Computed values

| Compound | System | Functional | Remark | Result |
|---|---|---|---|---|
| amorphous In-Ga-Zn-O (In:Ga:Zn = 4:1:1) | In atom (bonded to 6 O; 3.60 Å from the defect) at an O vacancy (charge +2; the missing O was bonded to 3 In and 1 Ga; nearest metals Ga at 2.3 Å, In at 2.6 Å, In at 2.6 Å, In at 2.6 Å and Zn at 2.7 Å) | LAK on r²SCAN geometries | such values missed their lab check, which had only other elements; a learned potential made the glass; the sign means little, as η is near 1 | quadrupole coupling C_Q of ¹¹⁵In 251 MHz |
| amorphous In-Ga-Zn oxide (In:Ga:Zn = 2:3:1) | In atom (bonded to 5 O at 2.06 to 2.62 Å), defect-free, quenched sample 3 | r²SCAN with semicore states | such values missed their lab check, which had only other elements; a learned potential made the glass | quadrupole coupling C_Q of ¹¹⁵In 581 MHz |
| a-In-Zn-O (cation ratio In:Zn = 2:1) | In atom (bonded to 5 O and 1 H; to 5 O without the defect; 2.02 Å from the defect) at interstitial H (charge -1; as H on metal; nearest metals In at 1.9 Å, In at 2.0 Å, Zn at 2.9 Å, In at 3.1 Å and In at 3.1 Å) | LAK on r²SCAN geometries | such values missed their lab check, which had only other elements; a learned potential made the glass; usually not the lowest form at this charge | quadrupole coupling C_Q of ¹¹⁵In 103 MHz |
| amorphous In2O3 | In atom (bonded to 5 O; 3.86 Å from the defect) at an O vacancy holding one H (charge +1; as H on metal; the missing O was bonded to 4 In; nearest metals In at 2.2 Å, In at 2.3 Å, In at 2.3 Å, In at 2.6 Å and In at 3.9 Å) | LAK on r²SCAN geometries | such values missed their lab check, which had only other elements; a learned potential made the glass | quadrupole coupling C_Q of ¹¹⁵In -193 MHz |
| amorphous In-Ga-Zn oxide (In:Ga:Zn = 1:1:2) | In atom (bonded to 6 O at 2.07 to 2.27 Å), defect-free, quenched sample 8 | LAK on r²SCAN geometries | such values missed their lab check, which had only other elements; a learned potential made the glass | quadrupole coupling C_Q of ¹¹⁵In -160 MHz |
| amorphous In-Ga-Zn-O (In:Ga:Zn = 10:1:1) | In atom (bonded to 6 O at 2.11 to 2.28 Å), melt-quench model no. 6, without defects | r²SCAN with semicore states | such values missed their lab check, which had only other elements; a learned potential made the glass | quadrupole coupling C_Q of ¹¹⁵In 182 MHz |
| amorphous In-Ga-Zn oxide (In:Ga:Zn = 3:2:1) | In atom (bonded to 5 O; 3.77 Å from the defect) at an O vacancy (charge +2; the missing O was bonded to 1 In, 1 Ga and 2 Zn; nearest metals Ga at 2.3 Å, Zn at 2.3 Å, Zn at 2.5 Å, In at 2.6 Å and Zn at 3.1 Å) | HSE06 on r²SCAN geometries | such values missed their lab check, which had only other elements; a learned potential made the glass; the sign means little, as η is near 1 | quadrupole coupling C_Q of ¹¹⁵In -313 MHz |
| a-In-Zn-O (cation ratio In:Zn = 5:1) | In atom (bonded to 6 O at 2.05 to 2.33 Å), melt-quench model no. 7, without defects | LAK on r²SCAN geometries | such values missed their lab check, which had only other elements; a learned potential made the glass; the sign means little, as η is near 1 | quadrupole coupling C_Q of ¹¹⁵In 163 MHz |
| a-In-Ga-O (cation ratio In:Ga = 3:1) | In atom (bonded to 6 O; 3.90 Å from the defect) at an O vacancy holding one H (charge +1; as H on metal; the missing O was bonded to 3 In and 1 Ga; nearest metals In at 2.1 Å, Ga at 2.2 Å, In at 2.2 Å, In at 2.5 Å and In at 3.4 Å) | HSE06 on r²SCAN geometries | such values missed their lab check, which had only other elements; a learned potential made the glass; the sign means little, as η is near 1 | quadrupole coupling C_Q of ¹¹⁵In -197 MHz |
| a-In-Ga-O (cation ratio In:Ga = 1:1) | In atom (bonded to 5 O; 3.03 Å from the defect) at interstitial H (charge -1; as H on metal; nearest metals Ga at 1.8 Å, In at 2.1 Å, In at 2.3 Å, In at 3.0 Å and Ga at 3.3 Å) | LAK on r²SCAN geometries | such values missed their lab check, which had only other elements; a learned potential made the glass; usually not the lowest form at this charge | quadrupole coupling C_Q of ¹¹⁵In 288 MHz |
| amorphous In-Ga-Zn-O (In:Ga:Zn = 3:1:1) | In atom (bonded to 6 O at 2.09 to 2.50 Å), melt-quench model no. 8, without defects | LAK on r²SCAN geometries | such values missed their lab check, which had only other elements; a learned potential made the glass | quadrupole coupling C_Q of ¹¹⁵In -238 MHz |
| amorphous In-Ga-Zn oxide (In:Ga:Zn = 1:1:4) | In atom (neighbours O at 2.02, 2.05, 2.09 and 2.12 Å; nearest metal Zn at 3.06 Å; 2.63 Å from the defect) at an O vacancy (charge +2; the missing O was bonded to 1 In, 1 Ga and 2 Zn; nearest metals Zn at 2.6 Å, In at 2.6 Å, Ga at 2.7 Å, Zn at 2.8 Å and Ga at 3.2 Å) | HSE06 on r²SCAN geometries | such values missed their lab check, which had only other elements; a learned potential made the glass | quadrupole coupling C_Q of ¹¹⁵In 287 MHz; field-gradient asymmetry η 0.38 |
| a-In-Ga-O (cation ratio In:Ga = 2:1) | In atom (bonded to 5 O and 1 H; to 5 O without the defect; 1.80 Å from the defect) at interstitial H (charge -1; as H on metal; nearest metals In at 1.8 Å, In at 1.8 Å, Ga at 3.0 Å, Ga at 3.1 Å and In at 3.3 Å) | HSE06 on r²SCAN geometries | such values missed their lab check, which had only other elements; a learned potential made the glass; usually not the lowest form at this charge | quadrupole coupling C_Q of ¹¹⁵In 229 MHz |
| a-In-Zn-O (cation ratio In:Zn = 1:2) | In atom (bonded to 5 O; 3.68 Å from the defect) at an O vacancy holding one H (charge +1; as H on metal; the missing O was bonded to 3 Zn; nearest metals Zn at 1.7 Å, Zn at 1.8 Å, Zn at 2.7 Å, Zn at 2.9 Å and Zn at 3.2 Å) | DFT-r2SCAN | such values missed their lab check, which had only other elements; a learned potential made the glass | quadrupole coupling C_Q of ¹¹⁵In 290 MHz; field-gradient asymmetry η 0.89 |
| a-In-Ga-O (cation ratio In:Ga = 1:5) | In atom (bonded to 6 O; to 5 O without the defect; 2.86 Å from the defect) at interstitial H (charge +1; as a hydroxyl; nearest metals Ga at 2.4 Å, Ga at 2.6 Å, Ga at 2.7 Å, In at 2.8 Å and In at 2.9 Å) | LAK on r²SCAN geometries | such values missed their lab check, which had only other elements; a learned potential made the glass; the sign means little, as η is near 1 | quadrupole coupling C_Q of ¹¹⁵In -167 MHz |
| amorphous In-Ga-Zn-O (In:Ga:Zn = 2:1:3) | In atom (neighbours O at 2.07, 2.14, 2.14, 2.20, 2.23 and 2.62 Å; nearest metal Zn at 2.86 Å; 2.53 Å from the defect) at interstitial H (charge +1; as a hydroxyl; nearest metals Zn at 2.4 Å, In at 2.5 Å, Zn at 2.7 Å, In at 2.7 Å and Ga at 3.0 Å) | HSE06 on r²SCAN geometries | such values missed their lab check, which had only other elements; a learned potential made the glass; includes a lasting rearrangement of the glass | quadrupole coupling C_Q of ¹¹⁵In -203 MHz; field-gradient asymmetry η 0.44 |